Simulation summary

Q: What does r2SCAN molecular dynamics give for the recoil ejection of TiH from the surface of initially bare TiN(100), then modified (added H: 5.6 per nm²) (kick along the outward normal to the group TiH as a whole with ligands that it shared with its neighbours, which has 4 Ti-N and 3 H-Ti bonds to the surface and whose Ti lies 2.37 Å below the highest atom, 0.71 nm² cell at 0 K, one trajectory after a recoil of 9.044 eV)?
A: The E_kin,⊥(TiH) at t = 97.67 fs is 0.90 eV, the E_kin,⊥(TiH) at t = 127.53 fs is 0.59 eV and the E_kin,⊥(TiH) at t = 161.4 fs is 0.48 eV.